Simulation summary

MS-PBEl run on Ta₂NbSn₂ in P4/mbm finished: N(E) within ~0.2 eV of E_F = 0.622 states/eV per atom
GGA-PBEsol run on ZnPt in Pm-3m finished: N(E) within ~0.2 eV of E_F = 0.460 states/eV per atom
TPSS run on Nb₃CN₂ in Cm finished: N(E) within ~0.2 eV of E_F = 0.461 states/eV per atom
DFT-LDA run on TaRuNiCu in Pmmm, -1.6% (001) biaxial strain finished: N(E) within ~0.2 eV of E_F = 0.180 states/eV per atom, average Fermi velocity = 4.317 10⁵ m/s, elastic strain energy = 9.897 meV per atom, half-trace of the in-plane stress tensor (compression negative) = -7.927 GPa
GGA-PBEsol run on Pt₂CuSi in P4/mmm, lattice fixed to that of Rh₂CuSi finished: N(E) within ~0.2 eV of E_F = 0.421 states/eV per atom, average Fermi velocity = 5.899 10⁵ m/s, Drude ħω_p (rms average over x, y and z) = 6.469 eV, free-carrier plasma energy in the ab plane = 6.136 eV, intraband plasma frequency ω_p (E ∥ c) = 7.088 eV, ρ × λ (directional average) = 8.887 10⁻¹⁶ Ω m²
HSE run on Co₂MnNiB₂ in Fmm2 finished: N(E) within ~0.2 eV of E_F = 0.141 states/eV per atom, degree of spin polarisation around E_F = 63.46 %, highest spin magnetic moment among all atomic sites = 3.631 μB
r²SCAN run on Ni₈Sn in I4/mmm finished: N(E) within ~0.2 eV of E_F = 1.073 states/eV per atom, degree of spin polarisation around E_F = -64.76 %, highest spin magnetic moment among all atomic sites = 0.638 μB
LDA (VWN) run on W₅Mo in P4/mmm finished: N(E) within ~0.2 eV of E_F = 0.513 states/eV per atom
rev-vdW-DF2 run on RuRh₂Pt in I4̄m2, +1.5% axial strain in the [001] direction finished: N(E) within ~0.2 eV of E_F = 1.231 states/eV per atom, average Fermi velocity = 4.388 10⁵ m/s, elastic strain energy = 3.135 meV per atom, axial stress under uniaxial loading (tensile positive) = 4.770 GPa
GGA-PBEsol run on RhPt in I41/amd finished: N(E) within ~0.2 eV of E_F = 1.700 states/eV per atom, average Fermi velocity = 3.775 10⁵ m/s
GGA-PBEsol run on Ag3Ga in Pm-3m finished: N(E) within ~0.2 eV of E_F = 0.309 states/eV per atom, average Fermi velocity = 11.46 10⁵ m/s
r²SCAN run on MnPtCu₂ in I4/mmm, +4.5% strain along [110], no Poisson relaxation finished: N(E) within ~0.2 eV of E_F = 0.343 states/eV per atom, average Fermi velocity = 7.112 10⁵ m/s, degree of spin polarisation around E_F = -25.03 %, highest spin magnetic moment among all atomic sites = 4.142 μB, elastic strain energy = 19.98 meV per atom, axial stress under uniaxial loading (tensile positive) = 9.912 GPa
HSE run on Zr3WIn2C2 in P3m1 finished: N(E) within ~0.2 eV of E_F = 0.259 states/eV per atom
HSE run on YPdSn in P-62m, on the lattice of LaPdSn finished: N(E) within ~0.2 eV of E_F = 0.324 states/eV per atom
LDA+SOC run on Mn₂GaSi in P4/mmm finished: N(E) within ~0.2 eV of E_F = 0.749 states/eV per atom, highest spin magnetic moment among all atomic sites = 1.833 μB, largest absolute orbital contribution to an atom's magnetic moment = 0.028 μB
DFT-LDA run on YAuGa in P6₃mc, lattice fixed to that of YAuSi (remark: doubtful: it relaxed to a cell whose proportions differ from the given one's by over 8%) finished: N(E) within ~0.2 eV of E_F = 0.761 states/eV per atom
GGA-PBEsol run on SrPdAuSi₂ in I4̄m2, -1.2% axial strain in the [110] direction finished: N(E) within ~0.2 eV of E_F = 0.452 states/eV per atom, elastic strain energy = 0.732 meV per atom, axial stress under uniaxial loading (tensile positive) = -1.012 GPa
SOGGA11 run on PtPd₅GeSi₂ in Amm2 finished: N(E) within ~0.2 eV of E_F = 0.215 states/eV per atom
r²SCAN run on TiNbTaN₃ in Cm finished: N(E) within ~0.2 eV of E_F = 0.547 states/eV per atom, Drude ħω_p (rms average over x, y and z) = 3.248 eV, ρ × λ (directional average) = 13.89 10⁻¹⁶ Ω m²
mBEEF run on AgTi4SnC2 in P-6m2 finished: N(E) within ~0.2 eV of E_F = 0.573 states/eV per atom
HSE run on LaY2NC2 in P-3m1, +2% biaxial strain in the (0001) plane finished: N(E) within ~0.2 eV of E_F = 0.791 states/eV per atom, elastic strain energy = 10.35 meV per atom, half-trace of the in-plane stress tensor (compression negative) = 4.609 GPa
vdW-DF-cx run on Mg₆AuGa in I4/mmm finished: N(E) within ~0.2 eV of E_F = 0.329 states/eV per atom
GGA-PBEsol run on AgYPd₂ in P4/mmm finished: N(E) within ~0.2 eV of E_F = 0.326 states/eV per atom, average Fermi velocity = 5.496 10⁵ m/s, G_VRH = 38.09 GPa, VRH Young's modulus = 103.4 GPa, elastic tensor component C11 = 143.7 GPa, elastic tensor component C12 = 125.6 GPa
LDA (VWN) run on ZrAu2In in Pmmm finished: N(E) within ~0.2 eV of E_F = 0.612 states/eV per atom
HSE run on Rh in Fm3̄m finished: N(E) within ~0.2 eV of E_F = 0.847 states/eV per atom, average Fermi velocity = 8.701 10⁵ m/s
r²SCAN run on TaRuPtNi in Pmmm finished: N(E) within ~0.2 eV of E_F = 0.759 states/eV per atom, average Fermi velocity = 2.837 10⁵ m/s, Drude ħω_p (rms average over x, y and z) = 4.285 eV, ρ × λ (directional average) = 10.98 10⁻¹⁶ Ω m²
HSE run on MoZn₈ in I4/mmm, lattice fixed to that of MoPd₈ finished: N(E) within ~0.2 eV of E_F = 0.325 states/eV per atom
GGA-PBEsol run on CaRh₃InGe in P6̄m2 (remark: doubtful) finished: N(E) within ~0.2 eV of E_F = 0.680 states/eV per atom
HSE run on La4Sc4SeS in C2/m, on the lattice of La4Al4SeS finished: N(E) within ~0.2 eV of E_F = 0.717 states/eV per atom
AM05 run on Rh₂AgIn₃ in P4/mmm finished: N(E) within ~0.2 eV of E_F = 0.436 states/eV per atom
BLYP run on ZrAu₂ in I4/mmm, lattice fixed to that of NbAu₂ finished: N(E) within ~0.2 eV of E_F = 0.821 states/eV per atom, average Fermi velocity = 5.615 10⁵ m/s
r²SCAN run on ZrAuGa in P6₃/mmc finished: N(E) within ~0.2 eV of E_F = 0.731 states/eV per atom, energy relative to the F4̄3m phase = 19.91 meV per atom